Simulation summary

| Compound | Space group | Method | Remark | Total magnetic moment per atom [Bohr magnetons per atom] |
|---|---|---|---|---|
| Ac$_6$IrO$_{12}$ | R$\bar{3}$, rhombohedral | r²SCAN+rVV10 | the magnetic order is undecided | 0.2 |
| Mg7SnSb8F40 | P1 | DFT-r2SCAN | - | 0.0 |
| BaSrAg3 | Cmcm | DFT-r2SCAN | - | 0.0 |
| MgS$_2$ | Pa$\bar{3}$, cubic | DFT-r2SCAN | - | 0.0 |
| Ba$_7$Bi$_3$O$_2$ | I4/mmm, tetragonal | DFT-r2SCAN | - | 0.0 |
| AgBiP2Se6 | R-3 | r²SCAN+rVV10 | - | 0.0 |
| Th2S3-type titanium(III) oxide | Pnma, orthorhombic | r²SCAN+U | - | 0.0 |
| Tb2Cd7 | P-3m1 | DFT-r2SCAN | 4f moments left out | 0.0 |